According to PBE, a 2D form of MoSe₄W (remark: doubtful: it includes the strain energy of another functional's geometry) has a ΔHf of -0.5 eV/atom.
According to LDA, Co₃Pd [P4/mmm, no. 123] (remark: doubtful: it includes the strain energy of another functional's geometry) has a ΔHf of 0.1 eV/atom.
According to WC, TlSe-type InKS₂ has a ΔHf of -1.0 eV/atom.
According to PET-MAD-S 1.6 (machine-learned potential), Ge₇Si₄Sn [Cm, no. 8] has a ΔHf of 0.1 eV/atom.